Computed values

| Compound | Symmetry | Method | Result |
|---|---|---|---|
| Y3Ni6Ga2 | Im-3m | r²SCAN | yttrium electric field gradient (V_zz) 4.92 ×10²¹ V/m²; yttrium electric field gradient (EFG) asymmetry parameter 0.00; nickel electric field gradient (V_zz) -2.85 ×10²¹ V/m²; nickel electric field gradient (EFG) asymmetry parameter 0.01; Ni quadrupolar coupling constant C_Q (absolute value) 11.2 MHz; highest Ni NQR frequency 5.58 MHz |
| Cu2InCrO4 | P-3m1 | r²SCAN+U | site-projected magnetic moment of Cr 2.55 μ_B |